First-principles data

- orthorhombic Ti₄CN₃ (Cmmm, No. 65): AM05 density of states within about 0.4 eV of the Fermi level 0.366 states/eV per atom
- CdSnS3 (R3m), sheet, 1 layer: MACE-MPA-0 (machine-learned potential) (remark: doubtful: it includes the strain energy of another functional's geometry) energy of formation -0.26 eV per atom
- WMo2CrN4 (P-3m1), (11-20) surface, 4.2 Å film: DFT-LDA (remark: doubtful) mean distance to the nearest neighbour 2.002 Å, distance between the film's outermost nuclei 2.690 Å, shortest distance between two atoms 1.922 Å
- monoclinic InGaO3 (C2/m), (100) surface, 12.9 Å film: DFT (PBE) theoretical band gap 1.68 eV [observed: bulk InGaO3 (β-Ga2O3 type, C2/m): band gap = 3.3 eV (approximate)]
- hexagonal chromium monophosphide (CrP) (P6₃/mmc, No. 194), (11-20) surface, 4.5 Å thick: DFT-LDA (remark: doubtful) theoretical band gap 0.00 eV
- orthorhombic NbTiB₂(010) (Amm2, No. 38), 9.8 Å thick: r2SCAN meta-GGA work function 3.90 eV
- monoclinic iron(III) tantalate (FeTaO₄) (C2/m, No. 12): DFT (PBE) energy of formation -2.16 eV per atom
- trigonal Hg₂CdSTe₂ (P3m1, No. 156): PET-MAD-S 1.6 (machine-learned potential) lowest optical phonon at the zone centre (negative if imaginary) 15.79 cm⁻¹
- orthorhombic manganese phosphide (MnP) (Pnma, No. 62), (100) surface, 10.3 Å thick: RPBE (remark: doubtful: it includes the strain energy of another functional's geometry) surface energy 2.19 J/m²
- rhombohedral AlScY₂O₆ (R3, No. 146): DFT (PBE) theoretical band gap 4.78 eV
- O3-type NaCrS2 (R-3m), P substituting for S, 25% P: SCAN (remark: doubtful: the moment doesn't fit the electron count, so bands are partly filled on this k-mesh) net spin moment of the cell 5.623 μB, largest spin moment on one atom 2.979 μB
- cubic InSc₃N₄ (Pm-3m, No. 221), neutral indium-on-scandium antisite defect, 32-atom cell, chemical potentials of the pure elements: DFT-LDA defect formation energy 4.68 eV
- FeCoNi (I4mm), Zn substituting for Ni, 20% Zn: r2SCAN meta-GGA density of states within about 0.4 eV of the Fermi level 0.713 states/eV per atom, spin polarisation near the Fermi level -61.17 %, net spin moment of the cell 24.75 μB, largest spin moment on one atom 2.812 μB
- rhombohedral Ni₂PtCo₃Fe₂ (R3m, No. 160): PET-OMat-S (machine-learned potential) bulk modulus 178 GPa
- FeCoAl2 (Fm-3m): PET-OMat-S (machine-learned potential) volume 11.7 Å³ per atom
- orthorhombic NbTiSiGe (Pmmn, No. 59): PET-OMat-S (machine-learned potential) energy of formation -0.41 eV per atom
- orthorhombic GaCuCoAs (Pmn2₁, No. 31): PET-OMat-S (machine-learned potential) energy of formation -0.10 eV per atom
- CuPt-ordered GaInSb₂(11-20), 6.8 Å thick: PET-OMat-S+D3(BJ) (machine-learned potential) surface energy 0.58 J/m²
- tetragonal CdPbPF (P4/nmm, No. 129), neutral lead-on-phosphorus antisite defect, cell size N_atoms = 32: rVV10 theoretical gap between filled and empty levels 0.000 eV
- orthorhombic NiPdGe₂ (Pmn2₁, No. 31): DFT (PBEsol) lattice constant a 3.514 Å, lattice constant b 5.535 Å, lattice constant c 5.980 Å, density 8.861 g/cm³, mean distance to the nearest neighbour 2.405 Å, shortest distance between two atoms 2.396 Å
- ZnCuO₂, (110) slab, film thickness ca. 8 Å, Miller indices {110} in the underlying tetragonal lattice, Ge substitution at the outermost Cu positions: r2SCAN meta-GGA net moment 0.12 μB per atom
- SrGa2Al2 (C2/m), (010) surface, 8.8 Å film: DFT (PBEsol) work function 3.82 eV
- trigonal AlIn₂P₃ (P3m1, No. 156), arsenic replacing phosphorus (next to 4 In), 1-in-12 replacement: PBE0@PBE theoretical widest gap near the Fermi level 2.336 eV, theoretical gap between filled and empty levels 2.336 eV
- orthorhombic Pd₂Pt₂GeSi (Pmmm, No. 47), neutral platinum-on-silicon antisite defect, 24-atom cell, chemical potentials of the pure elements: PET-OMat-S (machine-learned potential) defect formation energy 2.86 eV